DFT results

At the DFT-r2SCAN level, Ni₂Ge (P6₃/mmc) shows a net magnetic moment μ of 0.0 μB/atom.
At the DFT-HSE06 level, Sr2CdAs2 (Cmc21) shows a calculated electronic band gap of 1.2 eV.